Calculated properties

[GGA-PBE] WTiO4 (I-4m2): bulk elastic modulus = 177 GPa
[PET-OMat-S (machine-learned potential)] AuIn₄ (C2/m): bulk elastic modulus = 36 GPa
[SevenNet-l3i5 (machine-learned potential)] MgSnN₂ (P3m1): bulk elastic modulus = 106 GPa
[PET-MAD-S 1.6 (machine-learned potential)] Zr₆CN₃ (R3): bulk elastic modulus = 172 GPa